{"formula": "tetragonal BaSr₂CaO₄", "sg": "#123", "xc": "LDA (VWN)", "remark": "doubtful: it includes the strain energy of another functional's geometry", "energy of mixing from Sr3CaO4 and Ba3CaO4 in the Pm-3m structure [meV/atom]": 36.67}